DFT results

compound	space group	system	theory	remark	result
NiCuAl2	Fm-3m	(110) surface, 4.1 Å film	HISS	doubtful	mean density of states in a window of roughly ±0.2 eV centred on E$_F$ 0.207 states/eV per atom
Ni1 Pt3 W1	-	(010) film, thickness ≈ 14 Å, indices referred to the ordered cell	DFT-r2SCAN	-	mean density of states in a window of roughly ±0.2 eV centred on E$_F$ 0.843 states/eV per atom
Cu1 Mo2 Ru1	P4mm, #99	-	optB88-vdW	-	mean density of states in a window of roughly ±0.2 eV centred on E$_F$ 1.048 states/eV per atom; mean Fermi speed 2.584 10⁵ m/s
MgLaIrGe2	-	(100) film, about 12 Å thick, with Sc for the outermost La	DFT-PBEsol	-	mean density of states in a window of roughly ±0.2 eV centred on E$_F$ 0.518 states/eV per atom